Calculated properties

Q: What does PBEsol+DMFT give for BaCrS3 [P63/mmc]?
A: The highest long-lived on-site d-electron moment in the paramagnetic (PM) phase is 1.991 Bohr magnetons and the maximum equal-time d-shell moment is 2.561 Bohr magnetons.

Q: What does PBEsol+DMFT give for O3-NaTiS2 [R-3m]?
A: The highest long-lived on-site d-electron moment in the paramagnetic (PM) phase is 0.406 Bohr magnetons, the maximum equal-time d-shell moment is 1.540 Bohr magnetons and the quasiparticle mass enhancement is 1.449.

Task: estimate the PBEsol+DMFT result for substitutional vanadium on the Cr site in NaCrF6 [R-3] (1/4 substitution).
Answer: highest long-lived on-site d-electron moment in the paramagnetic (PM) phase 1.030 Bohr magnetons and maximum equal-time d-shell moment 1.683 Bohr magnetons

Task: estimate the PBEsol+DMFT result for La2Ru2Cd [Immm].
Answer: highest long-lived on-site d-electron moment in the paramagnetic (PM) phase 0.182 Bohr magnetons, maximum equal-time d-shell moment 1.520 Bohr magnetons and quasiparticle mass enhancement 1.196

Task: estimate the PBEsol+DMFT result for Ni5Ge (100) [Cmmm] (3.5-Å-thick slab).
Answer: highest long-lived on-site d-electron moment in the paramagnetic (PM) phase 0.384 Bohr magnetons, maximum equal-time d-shell moment 1.023 Bohr magnetons and quasiparticle mass enhancement 2.470

Q: What does PBEsol+DMFT give for the Cd(Sn) defect in Heusler MnCo2Sn (doped with 12.5% cadmium)?
A: The highest long-lived on-site d-electron moment in the paramagnetic (PM) phase is 3.512 Bohr magnetons and the maximum equal-time d-shell moment is 3.669 Bohr magnetons.

Q: What does PBEsol+DMFT give for FePt2Ni [P4/mmm]?
A: The highest long-lived on-site d-electron moment in the paramagnetic (PM) phase is 2.760 Bohr magnetons and the maximum equal-time d-shell moment is 2.938 Bohr magnetons.

Task: estimate the PBEsol+DMFT result for Mn8Al7As [Cmmm] (intermediate pair).
Answer: highest long-lived on-site d-electron moment in the paramagnetic (PM) phase 2.456 Bohr magnetons and maximum equal-time d-shell moment 2.912 Bohr magnetons

Task: estimate the PBEsol+DMFT result for VSn3Se8 [P-3m1].
Answer: highest long-lived on-site d-electron moment in the paramagnetic (PM) phase 1.354 Bohr magnetons, maximum equal-time d-shell moment 2.102 Bohr magnetons and quasiparticle mass enhancement 1.986

Task: estimate the PBEsol+DMFT result for the Ar(i) (q = 0) defect in HfTiI6 [P-31m] (supercell of 24 atoms).
Answer: highest long-lived on-site d-electron moment in the paramagnetic (PM) phase 1.747 Bohr magnetons and maximum equal-time d-shell moment 2.039 Bohr magnetons

Task: estimate the PBEsol+DMFT result for YNiAl2 [Cmcm].
Answer: highest long-lived on-site d-electron moment in the paramagnetic (PM) phase 0.022 Bohr magnetons, maximum equal-time d-shell moment 0.981 Bohr magnetons and quasiparticle mass enhancement 1.047

Task: estimate the PBEsol+DMFT result for the Vac(Mn) (q = 0) defect in Mg3MnO4 [Cmmm] (supercell of 32 atoms).
Answer: highest long-lived on-site d-electron moment in the paramagnetic (PM) phase 4.827 Bohr magnetons and maximum equal-time d-shell moment 4.844 Bohr magnetons

Task: estimate the PBEsol+DMFT result for WRhNi6 (100) [I4/mmm] (3.6-Å-thick slab).
Answer: highest long-lived on-site d-electron moment in the paramagnetic (PM) phase 0.477 Bohr magnetons, maximum equal-time d-shell moment 1.261 Bohr magnetons and quasiparticle mass enhancement 2.213

Q: What does PBEsol+DMFT give for Ru4FeIr4 [I4/mmm]?
A: The highest long-lived on-site d-electron moment in the paramagnetic (PM) phase is 1.308 Bohr magnetons, the maximum equal-time d-shell moment is 2.222 Bohr magnetons and the quasiparticle mass enhancement is 1.612.

Q: What does PBEsol+DMFT give for the Ir(Ru) (q = 0) defect in MgRuIrGe [F-43m] (supercell of 32 atoms)?
A: The highest long-lived on-site d-electron moment in the paramagnetic (PM) phase is 0.068 Bohr magnetons and the maximum equal-time d-shell moment is 1.362 Bohr magnetons.

Task: estimate the PBEsol+DMFT result for the Vac(Ta) (q = 0) defect (next to 12 Co, 2 Nb and 2 Ta) in TiTa2NbCo8 [Pmm2] (supercell of 24 atoms).
Answer: highest long-lived on-site d-electron moment in the paramagnetic (PM) phase 0.338 Bohr magnetons and maximum equal-time d-shell moment 1.767 Bohr magnetons

Q: What does PBEsol+DMFT give for the Vac(Ni) (q = 0) defect in BaFeNiP2 [C2] (supercell of 30 atoms)?
A: The highest long-lived on-site d-electron moment in the paramagnetic (PM) phase is 0.903 Bohr magnetons and the maximum equal-time d-shell moment is 1.941 Bohr magnetons.

Q: What does PBEsol+DMFT give for RuPt2Al4 (0001) [R-3m] (13.7-Å-thick slab)?
A: The highest long-lived on-site d-electron moment in the paramagnetic (PM) phase is 0.057 Bohr magnetons, the maximum equal-time d-shell moment is 1.355 Bohr magnetons and the quasiparticle mass enhancement is 1.042.

Q: What does PBEsol+DMFT give for Cr3Co5 [Cmmm]?
A: The highest long-lived on-site d-electron moment in the paramagnetic (PM) phase is 0.634 Bohr magnetons, the maximum equal-time d-shell moment is 2.247 Bohr magnetons and the quasiparticle mass enhancement is 1.766.

Task: estimate the PBEsol+DMFT result for Co2AgCu [R3m].
Answer: highest long-lived on-site d-electron moment in the paramagnetic (PM) phase 1.166 Bohr magnetons, maximum equal-time d-shell moment 1.732 Bohr magnetons and quasiparticle mass enhancement 3.148

Q: What does PBEsol+DMFT give for β-MoGe2?
A: The highest long-lived on-site d-electron moment in the paramagnetic (PM) phase is 0.067 Bohr magnetons and the maximum equal-time d-shell moment is 1.712 Bohr magnetons.

Task: estimate the PBEsol+DMFT result for Co2PtNi4 [Imm2].
Answer: highest long-lived on-site d-electron moment in the paramagnetic (PM) phase 1.271 Bohr magnetons, maximum equal-time d-shell moment 1.761 Bohr magnetons and quasiparticle mass enhancement 2.600

Q: What does PBEsol+DMFT give for WMo2Si6 [Fmmm]?
A: The highest long-lived on-site d-electron moment in the paramagnetic (PM) phase is 0.000 Bohr magnetons, the maximum equal-time d-shell moment is 1.663 Bohr magnetons and the quasiparticle mass enhancement is 1.037.

Task: estimate the PBEsol+DMFT result for RhNi4 [I4/mmm].
Answer: highest long-lived on-site d-electron moment in the paramagnetic (PM) phase 0.345 Bohr magnetons, maximum equal-time d-shell moment 1.272 Bohr magnetons and quasiparticle mass enhancement 2.101